When Zn_Ni in Y-Ni-In compound YNiIn2 (Cmcm, #63) (1 in 8) is calculated with HSE06, the ΔE_sub is 0.5 eV.
We ran r2SCAN on As4Au4BiPd4Sb3Sr4 (I4mm, #107) and found that its average volume per atom is 23 A^3/atom.
We ran PBEsol on the (100) face of W-Mo compound W3Mo (I4/mmm, #139) (8.9 Å film) and found that its surface energy is 3.5 J/m².
When a neutral Se vacancy (site 6 of 7) in Ta4MoS3Se7 (R3m) (45-atom cell) is calculated with rVV10, the N(E) within ~0.4 eV of E_F is 0.528 states/eV per atom.
We ran vdW-DF2 on neutral V_Ni in double perovskite MnNiO6Sc2 (40-atom cell, from the pure elements) (remark: not the ground state; doubtful: it includes the strain energy of another functional's geometry) and found that its defect formation energy is 1.5 eV.
When the (100) face of uranium iridium germanide UIr2Ge2 (P4/nmm, #129) (4.1 Å film) is calculated with LDA (remark: not the ground state), the magnetic moment is 0.3 μB per atom.
When a substitutional vanadium impurity at the Ti site in Ti-Cu-Al compound TiCu2Al (Fm-3m, #225) (12.5% V) is calculated with r2SCAN, the unit-cell parameter a is 5.975 Å, the average nearest-neighbor distance at the 8-coordinate dopant site is 2.603 Å and the volume change per atom is -0.253 %.
When Hf5S7Se3 (Cm) is calculated with r2SCAN+rVV10+SOC (remark: doubtful), the m_e* is 0.58 mₑ.
When a neutral O interstitial in IrCoPbO6 (P312) (27-atom cell) is calculated with HISS (remark: doubtful: the cells may be in different spin or electronic states, so their differences needn't come from the stated change), the total spin moment m_s of the cell is 6.258 μ_B.
When a sheet of ZrSe2Br2 (P-1) (1 layer) is calculated with PET-MAD-S 1.6+D3(BJ) (machine-learned potential), the E_f is -1.4 eV/atom.
When the Ba-Pd-Sn compound Ba2PdSn6 (P-3m1, #164) is calculated with HSE06 (remark: doubtful: it includes the strain energy of another functional's geometry), the E_f is -0.6 eV/atom.
When La3Pd2CuAl3 (P-62m) is calculated with r2SCAN+SOC, the N(E) within ~0.2 eV of E_F is 0.539 states/eV per atom.